Task: estimate the LAK on r²SCAN geometries result for an O atom (bonded to 1 In, 1 Ga and 1 Zn; 3.31 Å from the defect) at interstitial H (charge -1; as H on metal; nearest metals Ga at 1.6 Å, Ga at 2.0 Å, In at 2.6 Å, Zn at 3.5 Å and Zn at 3.5 Å) in amorphous InGaZnO$_{4}$ cooled from the melt at 270 K/ps (remark: such values missed their lab check; a learned potential made the glass; usually not the lowest form at this charge).
Answer: ¹⁷O quadrupole coupling constant (C_Q) -4.08 MHz